Compound, Space group, Method, Result
ordered PtTe0.75Se1.25, "Pm, monoclinic", PET-OMAD-S (machine-learned potential), VRH shear modulus G 28.97 GPa; Young's modulus (Voigt–Reuss–Hill average) 77.70 GPa; highest Γ-point phonon frequency of the simulation cell 222.3 cm⁻¹; energy relative to the composition-weighted average of PtTe2 and PtSe2 in their Pnma forms 7.699 meV atom⁻¹; Voigt-Reuss-Hill Poisson ratio ν_VRH 0.341; longitudinal sound velocity v_l (polycrystalline) 3.471 km s⁻¹
Au4Ag3CdIn, "Cm, monoclinic", SevenNet-l3i5 (machine-learned potential), VRH shear modulus G 7.05 GPa; Young's modulus (Voigt–Reuss–Hill average) 20.66 GPa; highest Γ-point phonon frequency of the simulation cell 133.9 cm⁻¹; energy relative to the composition-weighted average of Au4Ag3In2 and Au4Ag3Cd2 in their C2/m forms -0.858 meV atom⁻¹; Voigt-Reuss-Hill Poisson ratio ν_VRH 0.466; longitudinal sound velocity v_l (polycrystalline) 2.883 km s⁻¹
ScZrS, "P4/nmm, tetragonal", MACE-MPA-0 (machine-learned potential), VRH shear modulus G 38.58 GPa; Young's modulus (Voigt–Reuss–Hill average) 100.6 GPa; elastic modulus C11 126.2 GPa; elastic modulus C12 80.27 GPa; elastic modulus C13 58.06 GPa; elastic modulus C33 126.5 GPa
Ta2Ni3PdAu2, "C222, orthorhombic", EAM (force field), VRH shear modulus G 35.25 GPa; Young's modulus (Voigt–Reuss–Hill average) 98.88 GPa; highest Γ-point phonon frequency of the simulation cell 224.6 cm⁻¹; energy relative to the composition-weighted average of TaPd2Au and TaNi2Au in their I4/mmm forms 4.511 meV atom⁻¹; Voigt-Reuss-Hill Poisson ratio ν_VRH 0.403; longitudinal sound velocity v_l (polycrystalline) 3.852 km s⁻¹
Ti2RuAl3, "P63/mmc, hexagonal", MACE-MPA-0 (machine-learned potential), VRH shear modulus G 61.62 GPa; Young's modulus (Voigt–Reuss–Hill average) 161.1 GPa; elastic modulus C11 208.3 GPa; elastic modulus C12 104.4 GPa; elastic modulus C13 104.5 GPa; elastic modulus C33 211.0 GPa
Si6CSn3Ge2, "C2, monoclinic", SevenNet-0 (machine-learned potential), VRH shear modulus G 23.16 GPa; Young's modulus (Voigt–Reuss–Hill average) 62.50 GPa; highest Γ-point phonon frequency of the simulation cell 564.3 cm⁻¹; energy relative to the composition-weighted average of Si6CGe5 and Si6CSn5 in their C2 forms 6.623 meV atom⁻¹; Voigt-Reuss-Hill Poisson ratio ν_VRH 0.349; longitudinal sound velocity v_l (polycrystalline) 4.798 km s⁻¹
Nb2Cr3Si, "P63/mmc, hexagonal", PET-OMat-S (machine-learned potential), VRH shear modulus G 104.3 GPa; Young's modulus (Voigt–Reuss–Hill average) 270.1 GPa; elastic modulus C11 358.2 GPa; elastic modulus C12 147.2 GPa; elastic modulus C13 144.1 GPa; elastic modulus C33 389.3 GPa
BeSb2, "C2/c, monoclinic", MACE-MPA-0 (machine-learned potential), VRH shear modulus G 22.77 GPa; Young's modulus (Voigt–Reuss–Hill average) 60.27 GPa; Voigt-Reuss-Hill Poisson ratio ν_VRH 0.324
SrGeOSe2, "P212121, orthorhombic", SevenNet-l3i5+D3(BJ) (machine-learned potential), VRH shear modulus G 11.65 GPa; Young's modulus (Voigt–Reuss–Hill average) 29.76 GPa; Voigt-Reuss-Hill Poisson ratio ν_VRH 0.277; longitudinal sound velocity v_l (polycrystalline) 2.847 km s⁻¹; transverse acoustic velocity v_T in polycrystalline form 1.582 km s⁻¹; Debye temperature Θ_D from the average sound velocity 182.3 K
Pd8AuIn2, "Immm, orthorhombic", PET-OMat-S (machine-learned potential), VRH shear modulus G 25.44 GPa; Young's modulus (Voigt–Reuss–Hill average) 71.10 GPa; Voigt-Reuss-Hill Poisson ratio ν_VRH 0.398; longitudinal sound velocity v_l (polycrystalline) 3.639 km s⁻¹; transverse acoustic velocity v_T in polycrystalline form 1.500 km s⁻¹; Debye temperature Θ_D from the average sound velocity 196.3 K
Mg6Pd2Zn, "P-3m1, trigonal", PET-OMAD-S (machine-learned potential), VRH shear modulus G 23.35 GPa; Young's modulus (Voigt–Reuss–Hill average) 62.40 GPa; elastic modulus C11 118.2 GPa; elastic modulus C12 52.73 GPa; elastic modulus C13 28.57 GPa; elastic modulus C33 117.2 GPa
ordered Zn0.75Hg0.25S0.75Te0.125Se0.125, "Imm2, orthorhombic", Stillinger-Weber (force field), VRH shear modulus G 27.77 GPa; Young's modulus (Voigt–Reuss–Hill average) 74.26 GPa; highest Γ-point phonon frequency of the simulation cell 434.4 cm⁻¹; energy relative to the composition-weighted average of Zn3HgS3Se and Zn3HgS3Te in their Amm2 forms 3.380 meV atom⁻¹; Voigt-Reuss-Hill Poisson ratio ν_VRH 0.337; longitudinal sound velocity v_l (polycrystalline) 4.541 km s⁻¹
ordered Sn0.125Ge0.6875Si0.1875, "Pm, monoclinic", GFN1-xTB (tight binding), VRH shear modulus G 30.42 GPa; Young's modulus (Voigt–Reuss–Hill average) 79.60 GPa; Voigt-Reuss-Hill Poisson ratio ν_VRH 0.308; calculated Vickers hardness (empirical relation) 4.593 GPa
tetragonal H4NBr, -, vdW-DF2, VRH shear modulus G 8.36 GPa; Young's modulus (Voigt–Reuss–Hill average) 21.20 GPa; elastic modulus C11 26.46 GPa; elastic modulus C12 16.48 GPa; elastic modulus C13 6.48 GPa; elastic modulus C33 26.63 GPa
MgBeSe2, "I-42d, tetragonal", SevenNet-l3i5+D3(BJ) (machine-learned potential), VRH shear modulus G 25.60 GPa; Young's modulus (Voigt–Reuss–Hill average) 67.72 GPa; elastic modulus C11 98.62 GPa; elastic modulus C12 55.53 GPa; elastic modulus C13 51.84 GPa; elastic modulus C33 69.84 GPa
CrMn2Ni, Fm-3m, MEAM (force field), VRH shear modulus G 34.58 GPa; Young's modulus (Voigt–Reuss–Hill average) 96.76 GPa; elastic modulus C11 166.6 GPa; elastic modulus C12 156.2 GPa; elastic modulus C44 91.96 GPa; Voigt-Reuss-Hill Poisson ratio ν_VRH 0.399